Simulation summary

Ag (space group Fm-3m) by GFN1-xTB (tight binding) → shear modulus (Hill average) 21.96 GPa, Young's modulus (Hill average) 61.86 GPa, elastic constant C11 130.5 GPa, elastic constant C12 103.2 GPa, elastic constant C44 30.19 GPa, Poisson's ratio (Hill average) 0.408; vs observed: shear modulus 30.3 GPa (293 K, isotropic aggregate), Young's modulus 83 GPa (fcc), C11 124 GPa (single crystal, 300 K), C12 93.4 GPa (fcc, 298 K), C44 43.7 GPa (single crystal), Poisson's ratio 0.37 (fcc, annealed)
ordered Si0.5Ge0.5 (space group Pmna) by DFT-PBE → shear modulus (Hill average) 54.67 GPa, Young's modulus (Hill average) 131.9 GPa
potassium tantalum bismuth oxide K2TaBiO6 (space group Fm-3m) by DFT-PBEsol → shear modulus (Hill average) 101.4 GPa, Young's modulus (Hill average) 248.9 GPa, elastic constant C11 348.4 GPa, elastic constant C12 54.02 GPa, elastic constant C44 78.71 GPa
Mn-Hg-Pb compound Mn2HgPb (space group P4/mmm) by PET-OMat-S (machine-learned potential) (remark: not the ground state) → shear modulus (Hill average) 7.77 GPa, Young's modulus (Hill average) 22.02 GPa, Poisson's ratio (Hill average) 0.416, longitudinal speed of sound in a polycrystal 2.267 km/s, transverse speed of sound in a polycrystal 0.860 km/s, elastic Debye temperature 106.2 K
cesium scandium fluoride CsScF4 (space group I-4m2), at the lattice parameters of CsGaF4 by DFT-PBEsol → shear modulus (Hill average) 9.41 GPa, Young's modulus (Hill average) 25.00 GPa, elastic constant C11 43.01 GPa, elastic constant C12 16.99 GPa, elastic constant C13 18.80 GPa, elastic constant C33 27.26 GPa
MgZnSeTe (space group R3m) by PET-OMat-S (machine-learned potential) → shear modulus (Hill average) 18.37 GPa, Young's modulus (Hill average) 48.19 GPa, elastic constant C11 75.45 GPa, elastic constant C12 32.64 GPa, elastic constant C13 23.27 GPa, elastic constant C33 74.82 GPa
ordered Ga0.4Al0.6P0.8As0.2 (space group R3m) by GFN1-xTB (tight binding) → shear modulus (Hill average) 36.74 GPa, Young's modulus (Hill average) 93.30 GPa, elastic constant C11 124.4 GPa, elastic constant C12 44.01 GPa, elastic constant C13 34.98 GPa, elastic constant C33 131.2 GPa
ordered Ge0.25Si0.75 (space group P3m1) by DFT-r2SCAN → shear modulus (Hill average) 66.09 GPa, Young's modulus (Hill average) 159.7 GPa, elastic constant C11 190.8 GPa, elastic constant C12 48.61 GPa, elastic constant C13 31.21 GPa
ordered Ta0.25Nb0.75Co3 (space group Pmm2) by SevenNet-0 (machine-learned potential) → shear modulus (Hill average) 37.40 GPa, Young's modulus (Hill average) 105.6 GPa, Poisson's ratio (Hill average) 0.412, longitudinal speed of sound in a polycrystal 4.995 km/s, transverse speed of sound in a polycrystal 1.931 km/s, elastic Debye temperature 284.1 K
antifluorite Mg2Pb by DFT-PBEsol → shear modulus (Hill average) 22.76 GPa, Young's modulus (Hill average) 57.19 GPa, elastic constant C11 65.37 GPa, elastic constant C12 25.94 GPa, elastic constant C44 25.05 GPa, Poisson's ratio (Hill average) 0.256; vs observed: shear modulus 28.3 GPa, Young's modulus 68.2 GPa, C11 71.7 GPa, C12 22.1 GPa, C44 30.9 GPa, Poisson's ratio 0.21
GaBP2 (space group P3m1) by PET-OMat-S (machine-learned potential) → shear modulus (Hill average) 74.24 GPa, Young's modulus (Hill average) 179.2 GPa, elastic constant C11 183.4 GPa, elastic constant C12 53.11 GPa, elastic constant C13 40.68 GPa, elastic constant C33 297.6 GPa
zinc-blende Sn0.5Ge0.5 by PET-OMat-S (machine-learned potential) → shear modulus (Hill average) 27.12 GPa, Young's modulus (Hill average) 67.35 GPa, elastic constant C11 67.76 GPa, elastic constant C12 31.29 GPa, elastic constant C44 35.39 GPa
SrMg2Pb (space group P4/mmm) by PET-MAD-S 1.6 (machine-learned potential) (remark: doubtful: it relaxed to a cell whose proportions differ from the given one's by over 8%) → shear modulus (Hill average) 10.05 GPa, Young's modulus (Hill average) 26.96 GPa, elastic constant C11 36.70 GPa, elastic constant C12 20.37 GPa, elastic constant C13 27.02 GPa, elastic constant C33 33.92 GPa
rock-salt LaAs (space group Fm-3m) by SevenNet-0 (machine-learned potential) → shear modulus (Hill average) 26.45 GPa, Young's modulus (Hill average) 69.57 GPa, elastic constant C11 128.0 GPa, elastic constant C12 30.24 GPa, elastic constant C44 17.09 GPa, Poisson's ratio (Hill average) 0.315
titanium tungsten carbide Ti5WC3 (space group Cm) by GFN1-xTB (tight binding) → shear modulus (Hill average) 84.32 GPa, Young's modulus (Hill average) 222.9 GPa
ordered TiSi0.5Ge0.5 (space group Pmmm) by PET-MAD-S 1.6 (machine-learned potential) → shear modulus (Hill average) 32.91 GPa, Young's modulus (Hill average) 90.76 GPa